At the DFT-r2SCAN level, Y5As4S in I4/m shows a volume-normalized absorption cross section of a small nanosphere in water (400–700 nm) of 10 μm²/μm³ and a volume-normalized absorption cross section of a small nanosphere in water (700–1350 nm) of 10 μm²/μm³.

According to DFT-r2SCAN, dysprosium cobalt germanide (Dy3Co2Ge4) in C2/m has a net magnetisation without the 4f contribution of 0.00 μB per formula unit.

At the r²SCAN+rVV10 shifted to the HSE06 gap level, BaCaSbI in R-3m shows a refractive index perpendicular to the c axis at 589 nm of 2.66 and a refractive index n in the crystallographic c direction at λ = 589 nm of 2.56.

At the DFT-r2SCAN level, intermetallic Fe3Pt4Cu in P4/mmm shows a magnetization of 1.15 T and an electron spin polarisation at ε_F of -50 %.

According to r²SCAN+U, gadolinium nickel oxide (GdNi2O4) in Fd-3m has a distance between the nearest nickel and oxygen atoms of 2.04 angstrom and a distance between the nearest gadolinium and oxygen atoms of 2.15 angstrom.

At the DFT-r2SCAN level, intermetallic UTc2Cu in P4/mmm shows a plasma energy of 6.04 eV, a r.m.s. Fermi speed of 5.24 ×10⁵ m/s, an interconnect figure of merit ρλ of 7.42 ×10⁻¹⁶ Ω m², a minimum plasma frequency of 5.28 eV, a maximum plasma frequency of 6.38 eV and a ρλ product along the best axis of 6.33 ×10⁻¹⁶ Ω m².

At the DFT-r2SCAN level, intermetallic Hf6RuZn5 in Cmmm shows a volume-normalized absorption cross section of a small nanosphere in water (400–700 nm) of 13 μm²/μm³ and a volume-normalized absorption cross section of a small nanosphere in water (700–1350 nm) of 3.7 μm²/μm³.

According to DFT-r2SCAN, La4PN2 in Cmcm has a logarithmic derivative of the magnetic moment with respect to volume of 7.77 and a bulk modulus under hydrostatic loading of 78.7 GPa.

At the r²SCAN+U+rVV10 level, AgVI4 in C2/m shows a net spin moment of 0.33 Bohr magnetons per atom.

According to DFT-r2SCAN, intermetallic Sc5Ni4Zn in P4/mmm has a volume-normalized absorption cross section of a small nanosphere in water (400–700 nm) of 20 μm²/μm³ and a volume-normalized absorption cross section of a small nanosphere in water (700–1350 nm) of 10 μm²/μm³.

At the r²SCAN+U+rVV10 level, K2MnBr4Cl2 in C2/m shows a theoretical smallest direct gap of 0.66 eV.

According to DFT-r2SCAN, intermetallic Sr2Au3In4Ga in P-4m2 has an ε_2^inter(3 eV) of 9.9 and an ε_2^inter(5 eV) of 4.9.